Calculated properties

With harmonic transition-state theory on optB88-vdW//rev-vdW-DF2, we obtain for the dissociation of SiHI₃* into SiHI₂* and I* on the Si-terminated HfSi(210) surface (lattice parameters b < c < a) (remark: the same calculation in rev-vdW-DF2 missed its lab check on barriers; an adsorbate has partly split; it probably has a faster way to split; further bonds break past the saddle) a base-10 logarithm of the forward reaction rate constant in s⁻¹ at 200 °C of 12.3, a base-10 logarithm of the forward reaction rate constant in s⁻¹ at 300 °C of 12.4, a base-10 logarithm of the forward reaction rate constant in s⁻¹ at 400 °C of 12.4 and a log₁₀(k_−1/s⁻¹), reverse step, per site with θ = 1 for each reacting adsorbate, T = 300 °C of 3.6.
Calculations on the reaction Ir(C2H4)2(Cp)* → Ir(C2H4)2* + (Cp)* on Ir(211) precovered with 5.5 H per nm² (slab cell with a surface area of 1.82 nm²) with harmonic transition-state theory on RPBE//rev-vdW-DF2 (remark: an adsorbate's ring lies on the surface, and has nearly left its metal; the barrier may be far too high, as the path may not begin at the reactant's lowest pose; may be too fast, as any rise to the separated fragments isn't counted) yield a base-10 logarithm of the forward reaction rate constant in s⁻¹ at 200 °C of -4.0, a base-10 logarithm of the forward reaction rate constant in s⁻¹ at 300 °C of -1.1 and a base-10 logarithm of the forward reaction rate constant in s⁻¹ at 400 °C of 0.9.
With harmonic transition-state theory on rev-vdW-DF2, we obtain for the reaction Si2Cl6* → 2 SiCl3* on Co/Si-terminated CoSi(100) precovered with 2.6 acac per nm² (1.56 nm² cell, acac: acetylacetonate) (remark: this method missed its lab check on clean surfaces' barriers; a lower path, on which other bonds change too, may exist; may be too fast, as any rise to the separated fragments isn't counted) a base-10 logarithm of the forward reaction rate constant in s⁻¹ at 200 °C of -11.9, a base-10 logarithm of the forward reaction rate constant in s⁻¹ at 300 °C of -7.8, a base-10 logarithm of the forward reaction rate constant in s⁻¹ at 400 °C of -4.9 and a decadic logarithm of the reactive sticking coefficient at 300 °C in the absence of blocking by the layer of -20.6.
Calculations on the reaction SiH₃N(CH₃)₂* → N(CH₃)₂* + SiH₃* on Si-terminated tetragonal WSi₂(112) precovered with 14.5 Si per nm² (slab cell with a surface area of 1.24 nm²) with harmonic transition-state theory on r2SCAN+rVV10//rev-vdW-DF2 (remark: the same calculation in rev-vdW-DF2 missed its lab check on clean surfaces' barriers; the search may have missed a lower arrangement of the layer; may be too fast, as any rise to the separated fragments isn't counted) yield a base-10 logarithm of the forward reaction rate constant in s⁻¹ at 200 °C of 7.1, a base-10 logarithm of the forward reaction rate constant in s⁻¹ at 300 °C of 8.1, a base-10 logarithm of the forward reaction rate constant in s⁻¹ at 400 °C of 8.7 and a log10 of the reactive uptake coefficient per gas-surface collision at T = 300 °C of -0.1.
Calculations on dmap + CH₃CH₂OH → Hdmap + CH₃CH₂O, all adsorbed on Cu(111) (Hdmap: 1-dimethylamino-2-propanol, dmap: 1-dimethylamino-2-propoxide) with harmonic transition-state theory on r2SCAN+rVV10//rev-vdW-DF2 (remark: the same calculation in rev-vdW-DF2 missed its lab check on barriers) yield a common logarithm of the rate constant of the forward reaction in s⁻¹ per site, at 200 °C and unit coverages of 9.1, a common logarithm of the rate constant of the forward reaction in s⁻¹ per site, at 300 °C and unit coverages of 9.5, a common logarithm of the rate constant of the forward reaction in s⁻¹ per site, at 400 °C and unit coverages of 9.8 and a log₁₀(k_−1/s⁻¹), reverse step, per site with θ = 1 for each reacting adsorbate, T = 300 °C of 11.7.
With harmonic transition-state theory on rev-vdW-DF2, we obtain for the bond-breaking step that turns adsorbed CHNH₂ into adsorbed CHNH plus hydrogen adatom on Al/Ru-terminated RuAl(110) (remark: this method missed its lab check on barriers) a base-10 logarithm of the forward reaction rate constant in s⁻¹ at 200 °C of 5.2, a base-10 logarithm of the forward reaction rate constant in s⁻¹ at 300 °C of 6.7, a base-10 logarithm of the forward reaction rate constant in s⁻¹ at 400 °C of 7.7 and a log₁₀(k_−1/s⁻¹), reverse step, per site with θ = 1 for each reacting adsorbate, T = 300 °C of -0.6.
With harmonic transition-state theory on rev-vdW-DF2, we obtain for the reaction Ta(CH3)3Cl2* → Ta(CH3)3Cl* + Cl* on Si-terminated TaSi2(10-12) precovered with 13.8 H per nm² (1.53 nm² cell) (remark: this method missed its lab check on clean surfaces' barriers; the surface itself rearranges; may be too fast, as any rise to the separated fragments isn't counted) a base-10 logarithm of the forward reaction rate constant in s⁻¹ at 200 °C of 1.6, a base-10 logarithm of the forward reaction rate constant in s⁻¹ at 300 °C of 3.4, a base-10 logarithm of the forward reaction rate constant in s⁻¹ at 400 °C of 4.7 and a decadic logarithm of the reactive sticking coefficient at 300 °C in the absence of blocking by the layer of -9.4.
With harmonic transition-state theory on optB88-vdW//rev-vdW-DF2, we obtain for the reaction SiBr₂CH₃* → SiBrCH₃* + Br* on Si-terminated ZrSi₂(021) (axes c < a < b) (remark: the same calculation in rev-vdW-DF2 missed its lab check on barriers; the saddle has no imaginary mode on a rigid slab; further bonds break past the saddle) a base-10 logarithm of the forward reaction rate constant in s⁻¹ at 200 °C of 9.4, a base-10 logarithm of the forward reaction rate constant in s⁻¹ at 300 °C of 10.0, a base-10 logarithm of the forward reaction rate constant in s⁻¹ at 400 °C of 10.4 and a log₁₀(k_−1/s⁻¹), reverse step, per site with θ = 1 for each reacting adsorbate, T = 300 °C of 4.6.
With harmonic transition-state theory on r2SCAN+rVV10//rev-vdW-DF2, we obtain for the reaction Co(cyclo[C(CHCH3)CHCHCHCH])* → Co* + cyclo[C(CHCH3)CHCHCHCH]* on Co(0001) (remark: the same calculation in rev-vdW-DF2 missed its lab check on barriers; an adsorbate's ring lies on the surface, and has nearly left its metal; its magnetic state may differ from rev-vdW-DF2's) a base-10 logarithm of the forward reaction rate constant in s⁻¹ at 200 °C of 9.9, a base-10 logarithm of the forward reaction rate constant in s⁻¹ at 300 °C of 10.3 and a base-10 logarithm of the forward reaction rate constant in s⁻¹ at 400 °C of 10.6.
With harmonic transition-state theory on r2SCAN+rVV10//rev-vdW-DF2, we obtain for the reaction Ni(acac)* + H* → Ni* + Hacac* on Al-terminated NiAl(100) (Hacac: acetylacetone (enol), acac: acetylacetonate) (remark: the same calculation in rev-vdW-DF2 missed its lab check on barriers; the saddle is only one stage's, and another may be higher; DFT didn't follow the whole path; an earlier saddle may be higher) a common logarithm of the rate constant of the forward reaction in s⁻¹ per site, at 200 °C and unit coverages of -8.7, a common logarithm of the rate constant of the forward reaction in s⁻¹ per site, at 300 °C and unit coverages of -5.0, a common logarithm of the rate constant of the forward reaction in s⁻¹ per site, at 400 °C and unit coverages of -2.4 and a log₁₀(k_−1/s⁻¹), reverse step, per site with θ = 1 for each reacting adsorbate, T = 300 °C of 0.8.
With harmonic transition-state theory on r2SCAN+rVV10//rev-vdW-DF2, we obtain for the dissociation of adsorbed SiHCH₃ to adsorbed CH₃ and SiH on Sc/Si-terminated ScSi(010) (c < a < b setting) (remark: the same calculation in rev-vdW-DF2 missed its lab check on barriers) a base-10 logarithm of the forward reaction rate constant in s⁻¹ at 200 °C of 8.0, a base-10 logarithm of the forward reaction rate constant in s⁻¹ at 300 °C of 9.0, a base-10 logarithm of the forward reaction rate constant in s⁻¹ at 400 °C of 9.6 and a log₁₀(k_−1/s⁻¹), reverse step, per site with θ = 1 for each reacting adsorbate, T = 300 °C of 4.7.
With harmonic transition-state theory on RPBE//rev-vdW-DF2, we obtain for the reaction Al(Me-amd)(CH3)* → Al(CH3)* + Me-amd* on Al/Cu-terminated η2-CuAl(001) (axes b < c < a) (Me-amd: N,N'-dimethylacetamidinate) (remark: the saddle has no imaginary mode on a rigid slab) a base-10 logarithm of the forward reaction rate constant in s⁻¹ at 200 °C of 5.2, a base-10 logarithm of the forward reaction rate constant in s⁻¹ at 300 °C of 6.7, a base-10 logarithm of the forward reaction rate constant in s⁻¹ at 400 °C of 7.8 and a log₁₀(k_−1/s⁻¹), reverse step, per site with θ = 1 for each reacting adsorbate, T = 300 °C of 5.1.